HfCu2Si2 [I4/mmm, #139] by PBEsol => product of resistivity and electron mean free path in the ab plane 19.51 10⁻¹⁶ Ω m², ρλ figure of merit for c-axis transport 25.71 10⁻¹⁶ Ω m², ν (Hill average) 0.313, v_L (polycrystal) 5.409 km/s, polycrystalline transverse sound velocity 2.822 km/s, Debye temperature from elastic constants 391.3 K
Au2InSn [I-4m2, #119] by r²SCAN => product of resistivity and electron mean free path in the ab plane 10.67 10⁻¹⁶ Ω m², ρλ figure of merit for c-axis transport 10.66 10⁻¹⁶ Ω m²